First-principles data

Calculations on Ru substituting for Ir (9-fold site) in Ir5Sn7 (I4mm) (1 in 15) with r²SCAN yield a substitutional energy of 0.36 eV.

With PET-OMat-S+D3(BJ) (machine-learned potential), we obtain for a Pd substitutional on Si (site 2 of 2) in SiSe₂ (silicon diselenide) (No. 14) (1/8 substitution) a substitutional energy of 2.03 eV.